Computed values

1. bare monoclinic HfO2(-111), top Hf atom (originally bonded to 6 O) carrying 4 OiPr (the surface has 4 H on its O atoms), 1.31 nm² cell: r2SCAN+rVV10 (remark: crowded by its periodic images) Bader charge of the Hf atom 2.70 e, summed ligand Bader charge -2.75 e, displacement of the Hf atom toward the vacuum 1.90 Å, shortest Hf–surface bond length 1.98 Å, number of remaining Hf–surface bonds 2
2. HfF4 (100), top Hf atom (originally bonded to 6 F) carrying 1 acac (the surface has 1 F fewer), periodic surface cell, 1.52 nm² in area: r2SCAN+rVV10 Bader charge of the Hf atom 2.89 e, summed ligand Bader charge -0.51 e, displacement of the Hf atom toward the vacuum 0.04 Å, shortest Hf–surface bond length 2.05 Å, number of remaining Hf–surface bonds 5